compound, symmetry, case, experiment, method, remark, bulk modulus [GPa]
hexagonal indium monoiodide, P63/mmc, -, -, MACE-MPA-0 (machine-learned potential), doubtful: it relaxed to a cell whose proportions differ from the given one's by over 8%, 15
GaAlN2, P3m1, -1.2% biaxial strain in the (0001) plane, -, PBEsol, -, 211
ScGaAl2N4, P4mm, -, -, PBEsol, -, 231
C15 Laves phase BaPd2, -, -, -, PBEsol, -, 90
orthorhombic Rb6SeTe2, Immm, -, -, LDA, -, 16
hcp Sc, P63/mmc, at 6 GPa, Sc (P63/mmc) at ambient pressure: bulk modulus = 54.6 GPa (298 K), PET-OMAD-S (machine-learned potential), -, 66
sphalerite zinc(II) selenide, -, +1% biaxial strain in the (111) plane, "unstrained ZnSe (zincblende, F-43m): bulk modulus = 64.7 GPa (low-temperature limit)", PBEsol, -, 62
trigonal CHf2N2Zr, P3m1, -, -, r2SCAN, -, 256
trigonal Al2C2HfZr3, P3m1, -, -, PBEsol, -, 135
cubic platinum, Fm-3m, -, "bulk modulus = 276.4 GPa (300 K, isothermal, reduced from shock-wave data)", LDA, -, 308
Cu3Au-type Ni3Sn, -, -, -, PET-OMAD-S (machine-learned potential), -, 174
hexagonal AsNb2P, P-6m2, -, -, PBEsol, -, 186
orthorhombic AlGaInSb3, Imm2, -, -, PET-OMAD-S (machine-learned potential), -, 46
trigonal Al2AsP, P3m1, +3.6% biaxial strain in the (0001) plane, -, PBEsol, -, 62
trigonal C2HfMo, P-3m1, -, -, PET-OMAD-S (machine-learned potential), -, 265
cubic Laves phase Al2Ca, -, -, bulk modulus = 47 GPa, PBEsol, -, 59